First-principles data

Compound & Case & Theory & Remark & Core-level Zr 3d5/2 binding energy (from the vacuum level of the adsorbate-free surface, calibrated to one measured line) [eV] \\
\hline
hydroxylated ($\bar{1}$11) facet of m-ZrO$_{2}$ bearing 2.3 terminal and 2.3 bridging OH groups plus 2.3 adsorbed H$_{2}$O per nm² & surface Zr atom (bonded to 6 O, and to N of the adsorbate; 1.9 Å below the adsorbate-free surface's top heavy atom) beside the adsorbed product of the step O-H* + Hf(NEtMe)4 → O-Hf(NEtMe)3* + HNEtMe, surface coverage 0.75 nm⁻² & HSE06 ΔSCF on r²SCAN+rVV10 geometries & its lab check passed, but had no case like this; its calibration, in a metal, may not carry over; the product may have lower forms; less sure for a transition metal in a compound & 186.28 \\